DFT results

Within PET-OMat-S (machine-learned potential), CsSnS₃ [P1̄, #2] is found to have a mean atomic volume of 34.1 Å3/atom.